Simulation summary

amorphous phase of In-Ga-Zn-O with 1:3:2 cation stoichiometry, O atom (bonded to 1 In, 1 Ga and 2 Zn; 3.03 Å from the defect) at an O vacancy holding one H (charge -1; as H on metal; the missing O was bonded to 2 In and 1 Ga; nearest metals In at 1.4 Å, In at 1.8 Å, Ga at 2.3 Å, Zn at 3.4 Å and Zn at 3.4 Å)
functional: HSE06 on r²SCAN geometries
remark: such values missed their lab check; a learned potential made the glass; metals trap two of the electrons, and in HSE06 such forms are almost never as stable as charge +1
¹⁷O C_Q: -3.62 MHz

N-doped amorphous Ga-Zn-O (one N_O, Ga:Zn = 1:2), at an O site originally bonded to Ga at 1.89 Å, Zn at 1.96 Å, Zn at 2.01 Å, Zn at 2.02 Å
functional: r2SCAN meta-GGA
remark: a learned potential made the glass; not checked against measurements, and a related check on crystals missed; the RPA puts such levels lower in energy; one site in one model
E_CBM - E(+/-): 0.59 eV

indium gallium zinc oxide InGaZnO4 (space group No. 10), H–O complex (H_i–O_i), with its cations ordered, net spin 1 μB at charge 0 and 0 μB at charge -1
functional: r2SCAN meta-GGA
remark: one charge is never the lowest (negative U); this method missed its lab check
acceptor ionization energy (0/-): 0.61 eV
E_CBM - E(0/-): 1.18 eV

Co(CO)4(g) + Si2H6(g) → CoSi2(s) + 4 CO(g) + 3 H2(g)
functional: r²SCAN+rVV10//rev-vdW-DF2
remark: this method missed its lab check, putting depositions too far uphill
reaction energy (electronic): 0.71 eV
Gibbs free energy of reaction at 200 °C and 1 bar partial pressure of each gas: -2.34 eV
Gibbs free energy of reaction at 300 °C and 1 bar partial pressure of each gas: -2.92 eV
Gibbs free energy of reaction at 400 °C and 1 bar partial pressure of each gas: -3.49 eV